| compound | symmetry | case | theory | remark | result |
|---|---|---|---|---|---|
| GaSb | R-3m | (0001) surface, 14.2 Å film | HSE12s | doubtful: it includes the strain energy of another functional's geometry | γ<sub>surf</sub> 0.81 J/m2 |
| CsCaSbBr<sub>6</sub> | P312, No. 149 | (11-20) slab, t<sub>film</sub> = 3.7 Å | HISS | - | calculated band gap E<sub>g</sub> 3.15 eV |
| Pt<sub>7</sub>Ag<sub>5</sub> | C2/m, No. 12 | - | MS1 | - | mean density of states in a window of roughly ±0.4 eV centred on E<sub>F</sub> 0.651 states/eV per atom |
| PdAgZnIn | F-43m, No. 216 | (110) slab, t<sub>film</sub> = 6.8 Å | r2SCAN | - | mean density of states in a window of roughly ±0.2 eV centred on E<sub>F</sub> 0.406 states/eV per atom |
| YVO<sub>4</sub> | I4<sub>1</sub>/amd, No. 141 | niobium incorporated on the vanadium sublattice (Nb<sub>V</sub>), substituted fraction x = 1/6 | r2SCAN | - | ΔE<sub>sub</sub> -0.34 eV |
| RbAu2PSe4 | I222 | (010) surface, 16.0 Å film | HISS | - | calculated min. direct gap 2.848 eV |
| IrCo<sub>3</sub>Si<sub>2</sub> | Pmc2<sub>1</sub>, No. 26 | neutral silicon-on-cobalt antisite (Si<sub>Co</sub>) (next to 4 Co, 4 Ir and 5 Si), supercell of 24 atoms | PBEsol+DMFT | - | largest lasting magnetic moment of any d shell in the paramagnetic regime 0.582 μ_B; largest instantaneous d-shell magnetic moment 1.475 μ_B |
| Ba<sub>2</sub>CaS<sub>3</sub> | Immm, No. 71 | - | PET-MAD-S 1.6 (machine-learned potential) | - | lowest zone-center optical phonon frequency (negative if imaginary) 81.57 1/cm |